DFT results

Formula & Space group & Case & Functional & Remark & Hf-177 isotropic HFCC [MHz] & ¹⁷⁷Hf anisotropic hyperfine parameter b (A∥ = a + 2b) [MHz] \\
\hline
monoclinic HfO$_2$ & P2$_1$/c & Ta in an interstitial position, charge -2, spin 1/2, about C1 symmetry, nucleus: Hf with 7 O at 2.03 to 2.28 Å, 4.32 Å from the atom with the most spin & PBEsol on HSE06 geometries & hardly checked against measurements for such a metal; this charge is never the stable one; the orbital term is left out, and may be large; the isotropic part lacks core polarization & 14.1 & 0.47 \\